First-principles data

Compound & Space group & System & experiment & Functional & Result \\
\hline
RuAuSn4 & #123 & - & - & DFT-HSE06 & minimum optical phonon frequency ω_min at the Γ point (imaginary modes negative) 72.55 cm⁻¹ \\
CsKRb2Te2 & #164 & - & - & DFT-PBEsol & minimum optical phonon frequency ω_min at the Γ point (imaginary modes negative) 40.28 cm⁻¹; orientationally averaged electronic relative permittivity ε_r,∞ 4.568; long-wavelength index of refraction (isotropic average) 2.137 \\
VPt & #123 & (100) biaxial strain, ε = +1.5% & - & DFT-HSE06 & minimum optical phonon frequency ω_min at the Γ point (imaginary modes negative) 160.3 cm⁻¹ \\
sodium aluminate & #122 & - & NaAlO2 (Pna21): refractive index = 1.566 (at 589 nm) & DFT-PBEsol & minimum optical phonon frequency ω_min at the Γ point (imaginary modes negative) 143.1 cm⁻¹; orientationally averaged electronic relative permittivity ε_r,∞ 2.697; long-wavelength index of refraction (isotropic average) 1.642; birefringence n_∥ − n_⊥ relative to the optic axis 0.029 \\